First-principles data

Calculations on an added fluorine atom in amorphous TaC (in one cell, at the highest saddle of the easiest endless path, with nearby atoms Ta 2.13, Ta 2.16, C 2.27, Ta 2.27, C 2.32, Ta 2.34, Ta 2.67 Å away, without zero-point energy) with DFT-r2SCAN (remark: not checked against measurements; for H in metallic glasses such barriers are mostly above the measured ones; a learned potential made the glass) yield a per-atom permeation barrier relative to gaseous F2 of -0.95 eV.
Calculations on an extra Ar atom in amorphous TiSi (in one cell, at the highest saddle of the easiest endless path, with nearby atoms Ti 2.34, Ti 2.40, Ti 2.45, Si 2.68 Å away, without zero-point energy) with DFT-r2SCAN (remark: not checked against measurements; the chain of hops may not join up in DFT; for H in metallic glasses such barriers are mostly above the measured ones; a learned potential made the glass) yield a permeation barrier per Ar atom with respect to Ar gas of 7.04 eV.
Calculations on an added carbon atom in amorphous WN (one amorphous cell, bottleneck saddle of the minimum-barrier percolation path, N 1.37 Å, W 2.01 Å, W 2.02 Å, W 2.32 Å nearby, zero-point energy excluded) with PBEsol on rescaled r2SCAN geometries (remark: not checked against measurements; a lower path may have been missed; for H in metallic glasses such barriers are mostly above the measured ones; a learned potential made the glass) yield a permeation activation energy per atom relative to diamond of 3.60 eV.
Calculations on an added chlorine atom in amorphous Ta75Si25 (in one cell, at the highest saddle of the easiest endless path, with nearby atoms Si 2.34, Ta 2.37, Ta 2.38, Ta 2.40, Ta 2.80 Å away, without zero-point energy) with RPBE on rescaled r2SCAN geometries (remark: not checked against measurements; for H in metallic glasses such barriers are mostly above the measured ones; a learned potential made the glass) yield a per-atom permeation barrier relative to gaseous Cl2 of 3.47 eV.
With RPBE on rescaled r2SCAN geometries, we obtain for an added helium atom in amorphous WSi2 (in one cell, at the highest saddle of the easiest endless path, with nearby atoms W 1.81, Si 2.23, W 2.38 Å away, without zero-point energy) (remark: not checked against measurements; for H in metallic glasses such barriers are mostly above the measured ones; a learned potential made the glass) a permeation barrier per He atom with respect to He gas of 3.55 eV.
Calculations on an added carbon atom in amorphous Ru72B28 (in one cell, at the highest saddle of the easiest endless path, with nearby atoms Ru 1.92, Ru 1.96, Ru 2.01, Ru 2.03, Ru 2.05 Å away, without zero-point energy) with PBEsol on rescaled r2SCAN geometries (remark: not checked against measurements; for H in metallic glasses such barriers are mostly above the measured ones; a learned potential made the glass) yield a permeation activation energy per atom relative to diamond of 2.03 eV.
With PBEsol on rescaled r2SCAN geometries, we obtain for an added carbon atom in amorphous Ti35Si22N43 (zero-point energy omitted, average of the model structures) (remark: not checked against measurements; a cell of the glass isn't fully settled; the settled glass's own saddles weren't calculated, which makes the barrier unsure; for H in metallic glasses such barriers are mostly above the measured ones; a learned potential made the glass) a permeation activation energy per atom relative to diamond of 2.42 eV.
Calculations on an added chlorine atom in amorphous Ta4N (zero-point energy omitted, average of the model structures) with DFT-r2SCAN (remark: not checked against measurements; for H in metallic glasses such barriers are mostly above the measured ones; a learned potential made the glass) yield a per-atom permeation barrier relative to gaseous Cl2 of 2.47 eV.